Computed values

According to DFT (PBEsol), Y<sub>3</sub>ScPt<sub>4</sub>Sb<sub>4</sub> (yttrium scandium platinum antimonide) [P-43m] has a B<sub>0</sub> of 114 GPa.
At the PET-MAD-S 1.6 (machine-learned potential) level, BaMg4Pb2Si [P4/mmm] shows a B<sub>0</sub> of 40 GPa.
At the HSE06 hybrid DFT level, In<sub>4</sub>P<sub>3</sub>As [R-3m] shows a B<sub>0</sub> of 82 GPa.
According to PET-OMAD-S (machine-learned potential), Zn5Se3Te2 [R3m] has a B<sub>0</sub> of 56 GPa.
According to r2SCAN meta-GGA, Y3NiAg2 [P4/mmm] has a B<sub>0</sub> of 77 GPa.
According to DFT (PBEsol), CaCuSi<sub>3</sub> (calcium copper silicide) [I4mm] has a B<sub>0</sub> of 92 GPa.
According to rVV10, W<sub>2</sub>TiMoSe<sub>8</sub> (tungsten titanium molybdenum selenide) [Pmm2] has a B<sub>0</sub> of 49 GPa.
At the DFT (PBEsol) level, Cu2GaTlS4 [I-42m] shows a B<sub>0</sub> of 76 GPa.
According to PET-OMAD-S (machine-learned potential), Cs<sub>2</sub>Y<sub>2</sub>MgZnSe<sub>6</sub> [Amm2] has a B<sub>0</sub> of 25 GPa.
At the DFT (PBEsol) level, Cu<sub>2</sub>GeSSe<sub>2</sub> [Cmc2<sub>1</sub>] shows a B<sub>0</sub> of 74 GPa.
According to DFT (PBEsol), Hf3Ru2Pd [P4/mmm] has a B<sub>0</sub> of 191 GPa.
According to DFT (PBEsol), SrZnNBr [R-3m] has a B<sub>0</sub> of 69 GPa.